sarcopside-type Ni3O8P2 was studied in r2SCAN+U, where its highest mode slope equals 3.1 cm-1/GPa, its highest mode Gruneisen parameter equals 0.30, its least Gruneisen parameter of modes from 50 cm-1 equals 0.15 and its bulk modulus equals 109 GPa.

orthorhombic Ba2MgP2 in #36 was studied in r2SCAN+rVV10, where its computed least direct gap equals 1.41 eV.